LiMg2SbTe (P3m1, No. 156); r2SCAN+rVV10; calculated density: 4.05 g/cm3; energy above the lowest-energy combination of other phases: 55 meV atom⁻¹; cohesive energy: 2.88 eV/atom
KNa2Li(SO4)2 (P-3, No. 147); r2SCAN meta-GGA (remark: without LO-TO splitting); highest phonon wavenumber at q = 0 (without LO–TO splitting): 1214 cm⁻¹
RhAu3Sn4 (P2/m, No. 10); r2SCAN+rVV10; solar absorptance of a flat surface: 30 %; plasmonic quality factor −ε_1/ε_2 at 633 nm: 0.55; reflectivity at 633 nm: 69 %; visible light transmission (VLT) at 10 nm film thickness: 21 %; ΔR between polarizations at 633 nm: 19 points; average interband ε_2 from 800 to 2500 nm: 41.1
Cs2TiCl6 (Fm-3m); DFT-LDA; attenuation length at a wavelength of 30.4 nm from time-dependent DFT: 68.2 nm; attenuation length at a wavelength of 58.4 nm from time-dependent DFT: 9.4 nm; reflectivity at 30.4 nm (TDDFT): 0.28 %; reflectivity at 58.4 nm (TDDFT): 13.3 %; α⁻¹(30.4 nm)/α⁻¹(58.4 nm): 7.2
NaSnTeI (P4/nmm, No. 129); r2SCAN+rVV10; average volume per atom: 32.5 A^3/atom
Na2Si2O5 (Ccc2); r2SCAN+rVV10; magnetic moment: 0.00 μB per atom
Nb2CuC MAX phase; r2SCAN meta-GGA; calculated density: 7.77 g/cm3; energy above the lowest-energy combination of other phases: 200 meV atom⁻¹; cohesive energy: 6.34 eV/atom; N(E_F): 0.64 per eV per atom
FeHfTe (F-43m, No. 216); r2SCAN+rVV10; calculated minimum direct band gap: 2.01 eV
Ra5Ba (Cmmm, No. 65); isotropic Eliashberg theory in PBEsol; T_c (isotropic Migdal–Eliashberg): 0.0 K
CsCl-type silver fluoride; r2SCAN meta-GGA; magnetic moment: 0.00 μB per atom
Ba2Tl3Ga (Cm, No. 8); r2SCAN meta-GGA; ΔE_f: -0.50 eV/atom
Ti2TcAl (Fm-3m, No. 225); GGA-PBEsol; thermal pressure coefficient at 300 K (PBEsol): 4.22 MPa/K
BaPd2Ge2 (I4/mmm), wavelength: 633, thickness: 10; GGA-PBE; minimum plasma frequency over polarization directions: 4.02 eV; reflectivity at 633 nm: 61 %; plasmonic quality factor −ε_1/ε_2 at 633 nm: 0.54; CIELAB lightness: 79; a* (CIE 1976 L*a*b*): -1; yellowness (b*): 20
LuBi2O4Cl (P4/mmm, No. 123); HSE06, of the electrons alone, at long wavelengths; refractive index anisotropy (Δn): 0.134; refractive index: 2.190
Lu2BiThO4 (P4/mmm, No. 123); r2SCAN+rVV10, from the optical spectrum; free-carrier plasma frequency ω_p: 4.08 eV
K3BiF6 (Fm-3m, No. 225); HSE06 hybrid DFT; calculated minimum direct band gap: 5.96 eV; calculated density: 3.39 g/cm3; energy above the lowest-energy combination of other phases: 89 meV atom⁻¹
NaAs3O4Cl2 (P1, No. 1); r2SCAN+rVV10; ΔE_f: -1.37 eV/atom
HfCu4Be (R3m, No. 160); r2SCAN meta-GGA; calculated density: 9.86 g/cm3; energy above the lowest-energy combination of other phases: -10 meV atom⁻¹; cohesive energy: 4.47 eV/atom; N(E_F): 0.07 per eV per atom
K2LiYF6 (Fm-3m, No. 225); HSE06, of the electrons alone, at long wavelengths; refractive index anisotropy (Δn): 0.000; refractive index: 1.410
ScGaO3 (R3c, No. 161); r2SCAN, of the electrons alone, at long wavelengths; refractive index: 2.067; refractive index anisotropy (Δn): 0.049
SnTaNF4 (P4, No. 75); r2SCAN with independent particles and HSE06's gap, where absorption reaches 1 per μm (remark: 0.65 eV above the gap); photon energy at α = 1 × 10⁴ cm⁻¹: 3.71 eV
LiNi2FeO6 (R3); r2SCAN+U; average volume per atom: 9.0 A^3/atom
HfRh6Si3P (P-6m2); r2SCAN meta-GGA; magnetic moment: 0.00 μB per atom
VNICl3 (P-1, No. 2); r2SCAN+D4; calculated density: 3.14 g/cm3; energy above the lowest-energy combination of other phases: 280 meV atom⁻¹
B2O3 (boron oxide) (C2, No. 5); r2SCAN, of the electrons alone, at long wavelengths; refractive index anisotropy (Δn): 0.083; refractive index: 1.535 [experimental value: B2O3 (amorphous, glass): refractive index 1.4654 (at 589 nm, 0.01 mol% Na2O); B2O3 (hexagonal, P3121): size of the birefringence 0.033]
RbNaZnTe2 (Cmc2_1, No. 36); r2SCAN+rVV10; average volume per atom: 36.9 A^3/atom
K2NiF4-type K2MgF4; r2SCAN+rVV10; ΔE_f: -3.44 eV/atom
SrRhH3 (Pm-3m); anisotropic Eliashberg theory in r2SCAN; T_c (anisotropic Eliashberg, r2SCAN): 0.0 K
Sb2Se2S (R-3m); r2SCAN meta-GGA; static k value: 120.4
LiCd (Pm-3m, No. 221); r2SCAN meta-GGA; magnetic moment: 0.00 μB per atom
Th4Si3Te2 (P-3m1); r2SCAN meta-GGA; rms electron velocity at the Fermi level: 5.59 10⁵ m/s; ω_p,mid/ω_p,min: 6.9
Ba4PtGa2 (P-3m1, No. 164), wavelength: 633, thickness: 10; r2SCAN, from the optical spectrum; free-carrier plasma frequency ω_p: 1.99 eV